First-principles data

LDA predicts that MgSc6HfO12 (C2, no. 5) has a mean electron mass of 0.72 m_e. WC predicts that ZnPtF6 (R-3) has a mean electron mass of 3.37 m_e. optB88-vdW predicts that YAlN2 (P3m1, no. 156) has a mean electron mass of 0.30 m_e. r2SCAN predicts that InGa3Al2P6 (Cm, no. 8) (remark: doubtful) has a mean electron mass of 0.24 m_e. PBE gives ScInBi2O6 (R3, no. 146) (+2.25% shear strain between [0001] and [11-20]) (remark: doubtful) a mean electron mass of 0.80 m_e. BLYP gives YZnGaO4 (R3m, no. 160) (+1.6% biaxial strain in the (10-10) plane, other dimensions held) a mean electron mass of 0.35 m_e. LDA predicts that SnGeTi2O8 (P3, no. 143) (remark: doubtful) has a mean electron mass of 3.23 m_e. r2SCAN+rVV10 predicts that Ge4SSe2Te (Pm, no. 6) (+1% biaxial strain in the (001) plane) (remark: doubtful) has a mean electron mass of 0.27 m_e. PBEsol gives 6H-ZnSe (P63mc) (+3% uniaxial strain along [1-100], other dimensions held) a mean electron mass of 0.09 m_e. In the lab, unstrained ZnSe (F-43m) shows an electron mass of 0.14 m_e (298 K). PBEsol gives ilmenite-type ZnTiO3 (R-3) (remark: doubtful) a mean electron mass of 3.09 m_e. GFN1-xTB (tight binding) gives ordered MoS0.25Se1.75 (P3m1, no. 156) (-1.5% biaxial strain in the (0001) plane) (remark: doubtful: it relaxed to a cell whose proportions differ from the given one's by over 8%) a mean electron mass of 0.94 m_e. PW91 gives Na2Mg2CS (P4mm) (+1.5% biaxial strain in the (001) plane) a mean electron mass of 0.18 m_e.